First-principles data

We ran DFT-r2SCAN on Y4NiAl3 in P4/mmm and found that its n(Y 4d) per atom summed over filled states is 2.2, its centroid of the occupied Y 4d PDOS (EF = 0) is -2.07 eV, its n(Ni 3d) per atom summed over filled states is 8.9, its centroid of the occupied Ni 3d PDOS (EF = 0) is -1.83 eV, its n(Al 3p) per atom summed over filled states is 2.2 and its centroid of the occupied Al 3p PDOS (EF = 0) is -2.17 eV. We ran DFT-r2SCAN on ordered Ba0.5Sr0.5Cu2 in Immm and found that its imaginary dielectric function ε2 (interband only) at 0.5 eV is 45, its imaginary dielectric function ε2 (interband only) at 0.75 eV is 37, its imaginary dielectric function ε2 (interband only) at 1 eV is 19, its imaginary dielectric function ε2 (interband only) at 1.25 eV is 18, its imaginary dielectric function ε2 (interband only) at 1.5 eV is 16 and its imaginary dielectric function ε2 (interband only) at 2 eV is 12.